Simulation summary

When Ge1 Si2 Ti2 Zr1 (Cmmm, orthorhombic) (uniaxial [100] strain of +0.75%) is calculated with GGA-PBE, the DOS near E$_{F}$ (about ±0.2 eV) is 0.568 states/eV per atom, the strain energy is 0.329 meV atom⁻¹ and the axial stress under uniaxial loading (tensile positive) is 1.030 GPa. When BiVSe$_{4}$ (bismuth vanadium selenide) (P$\bar{6}$m2, hexagonal) is calculated with DFT-LDA, the DOS near E$_{F}$ (about ±0.2 eV) is 0.618 states/eV per atom, the spin polarization near the Fermi level is -24.86 % and the largest atomic spin magnetic moment is 0.869 μ_B. When CdAl2CGe (P3m1) is calculated with GGA-PBEsol, the DOS near E$_{F}$ (about ±0.2 eV) is 0.302 states/eV per atom. When intermetallic MgCu$_{2}$ (I4/mmm, tetragonal) is calculated with GGA-PBEsol, the DOS near E$_{F}$ (about ±0.2 eV) is 0.316 states/eV per atom and the mean magnitude of the group velocity on the Fermi surface is 10.49 10⁵ m/s. We ran rVV10 on intermetallic Mn$_{3}$Co$_{3}$Pt$_{2}$ (P4mm, tetragonal) (under biaxial strain of -1% in the (001) plane) (remark: not the ground state) and found that its DOS near E$_{F}$ (about ±0.2 eV) is 1.258 states/eV per atom, its spin polarization near the Fermi level is -23.30 % and its largest atomic spin magnetic moment is 3.245 μ_B. We ran GGA-PBE on intermetallic TaNbCo$_{4}$ (F$\bar{4}$3m, cubic) and found that its DOS near E$_{F}$ (about ±0.2 eV) is 1.526 states/eV per atom, its spin polarization near the Fermi level is -11.14 % and its largest atomic spin magnetic moment is 0.251 μ_B. When rock salt yttrium monoselenide is calculated with GGA-PBE, the DOS near E$_{F}$ (about ±0.2 eV) is 0.491 states/eV per atom, the mean magnitude of the group velocity on the Fermi surface is 8.531 10⁵ m/s, the Drude ħω_p (rms average over x, y and z) is 6.526 eV and the mean ρ$_{0}$ × λ over crystal directions is 10.39 10⁻¹⁶ Ω m². When TiTaO$_{4}$ (titanium tantalum oxide) (I$\bar{4}$m2, tetragonal) (uniaxial [100] strain of +1%) is calculated with revPBE, the DOS near E$_{F}$ (about ±0.2 eV) is 0.642 states/eV per atom, the spin polarization near the Fermi level is 88.76 % and the largest atomic spin magnetic moment is 0.687 μ_B. We ran r²SCAN+rVV10 on As2 Cl2 Mo1 Ta1 (P$\bar{6}$m2, hexagonal) and found that its DOS near E$_{F}$ (about ±0.2 eV) is 0.608 states/eV per atom. When HfNiSi$_{2}$ (hafnium nickel silicide) (Pmma, orthorhombic) (at p = 12 GPa) is calculated with optB88-vdW, the DOS near E$_{F}$ (about ±0.2 eV) is 0.477 states/eV per atom. We ran r2SCAN meta-GGA on WMoN$_{2}$ (tungsten molybdenum nitride) (P$\bar{3}$m1, trigonal) and found that its DOS near E$_{F}$ (about ±0.2 eV) is 0.417 states/eV per atom and its mean magnitude of the group velocity on the Fermi surface is 7.661 10⁵ m/s. When B2 PdCu (Pm-3m) is calculated with LDA (VWN) (remark: doubtful), the DOS near E$_{F}$ (about ±0.2 eV) is 0.697 states/eV per atom.